Computed values

When a lithium substitutional on aluminum (11-fold site) in δ-Pd2Al3 (substitution level 1/18) is calculated with GGA-PBEsol, the N(E) within ~0.4 eV of EF is 0.280 states/eV per atom.

When a free-standing 2D crystal of orthorhombic Ga2 S3 (Cmc21) (1 ML) is calculated with rVV10, the hole effective mass (harmonic mean over directions) is 0.777 m_0.

We ran r²SCAN on a neutral rhodium self-interstitial in trigonal Cl6 K1 Rb2 Rh1 (P-3m1) (supercell of 30 atoms) and found that its maximum host-atom displacement is 0.851 angstrom.

We ran r²SCAN on the (001) surface of monoclinic Gd1 P5 (P21/m) (10.4 Å thick layer) (remark: doubtful: the cell's symmetry or starting geometry may have kept it from a lower structure) and found that its net magnetization is 1.18 μB/atom.

We ran GGA-PBEsol on Fe substituting for Co in Co2Pt3 (I4/mmm) (1 in 10) and found that its cell length a is 2.688 angstrom, its lattice constant c is 18.59 angstrom, its mean dopant–neighbour distance over the 12 closest atoms is 2.646 angstrom and its change in cell volume per atom is 0.304 %.

When a titanium substitutional on tantalum (site 1 of 2) in monoclinic Al1 Mo1 N2 Ta2 (P21/m) (substitution level 1/8) is calculated with GGA-PBEsol, the N(E) within ~0.4 eV of EF is 0.357 states/eV per atom.

We ran SevenNet-0 (machine-learned potential) on a neutral hydrogen vacancy defect in Zn-kapellasite (H6Cu3ZnO6Cl2) (36-atom simulation cell, with respect to the elemental phases) and found that its E_form is 1.77 eV.

When monoclinic ordered Cd0.5Hg0.5S0.5Se0.5 (Cm) is calculated with GGA-PBEsol, the volume per atom is 26.9 A^3/atom.